Simulation summary

When Ti₄IrPt₃Ge₄ (No. 215) is calculated with HSE06 (remark: doubtful: it includes the strain energy of another functional's geometry), the enthalpy of mixing ΔH_mix from the F4̄3m end members TiPtGe and TiIrGe is -3.461 meV per atom.
When Ti₂IrPtGe₂ (No. 115) is calculated with rSCAN (remark: doubtful: it includes the strain energy of another functional's geometry), the enthalpy of mixing ΔH_mix from the F4̄3m end members TiPtGe and TiIrGe is -4.447 meV per atom.
We ran HSE06 on Ti₄Ir₃PtGe₄ (No. 215) (remark: doubtful: it includes the strain energy of another functional's geometry) and found that its enthalpy of mixing ΔH_mix from the F4̄3m end members TiPtGe and TiIrGe is -2.694 meV per atom.